First-principles data

Cd2ZnLa3 in P4/mmm was studied in r2SCAN meta-GGA, where its formation energy equals -0.36 eV per atom.